The (110) surface of RuNbO4 (I41md) (ending in 2 O over RuNb) was studied in DFT (r2SCAN), where its direction-averaged surface stress (tensile positive) equals -1.3 N/m.
Within hybrid DFT (HSE06), a (001) slab of silver tetrachloroaurate (AgAuCl4) (C2/c) (a half-occupied layer of Ag termination above Cl, from the bulk band edges) is found to have an ionisation energy of 7.60 eV.
Within r²SCAN+rVV10 with HSE06 band edges, Se vacancy in PdSe2 (P21/c) (in the growth that favours it most) is found to have a defect formation energy with EF halfway between the VBM and CBM of 1.94 eV.
A (11-1) slab of Ni3Mo2O8(TeO3) (C2/m) (O termination above O and O, from the bulk band edges) was studied in hybrid DFT (HSE06), where its ionisation energy equals 8.02 eV.
Within r²SCAN+U, a (100) slab of goethite (iron(III) oxide-hydroxide) (Pnma) (O termination above H, from the bulk band edges) is found to have an ionisation energy of 6.77 eV.
Within DFT (r2SCAN), a CaNiSi2(110) slab (Cmcm) (Ca termination above Si) is found to have a surface energy per unit area of 1.13 J/m^2.
ThSe2Br2 (C2/m) was studied in r²SCAN+rVV10, where its volume per atom equals 32.3 Å3/atom.
The (10-11) surface of Tb5Sb3 (P63/mcm) (ending in Sb over Tb) was studied in r²SCAN+rVV10, where its WF equals 3.33 eV.
A (100) slab of titanium trisulphide (TiS3) (P21/m) (S termination above S and Ti) was studied in r²SCAN+rVV10, where its vertical relaxation of surface sulfur (negative towards the centre of the slab) equals 0.13 Å.
a n = 3 Ruddlesden-Popper Ca4Ti3O10(010) slab (3 O termination above 2 Ca, from the bulk band edges) was studied in DFT (r2SCAN), where its ionisation energy equals 6.59 eV.
Zirconium at the praseodymium position (ZrPr) in CsPrS2 (R-3m) was studied in DD-RSH-CAM (remark: further charges may be stable; 4f levels left out), where its (0/+1) thermodynamic transition level above the valence band edge equals 3.37 eV and its (0/+1) thermodynamic transition level below the conduction band edge equals 0.35 eV.
Within r²SCAN+U, an Y4MgV3O12(001) slab (P-1) (1.5 O (out of 2 O) termination above MgV, from the bulk band edges) is found to have a CBM depth below vacuum of 3.51 eV.
a RbYO2(10-11) slab (R-3m) (a half-occupied layer of Rb termination above O) was studied in DFT (r2SCAN), where its occupied surface-state energy relative to the VBM equals 0.21 eV and its direction-averaged surface stress (tensile positive) equals 0.4 N/m.
Within DFT (r2SCAN), the C_S + S_C antisite pair in Nb2CS MAX phase (charge: 0) is found to have an E_f (close antisite pair) of 2.65 eV.
Within r²SCAN+rVV10, SrPb2P2 (R-3m) is found to have a volume per atom of 28.3 Å3/atom.
Within DFT (r2SCAN), a PrPdZn(10-10) slab (P-62m) (PrPdZn termination above Zn and, on the other side, Zn termination above Pd) is found to have a mean E_surf of 1.14 J/m^2 and a mean tensile surface stress averaged over in-plane directions of 0.4 N/m.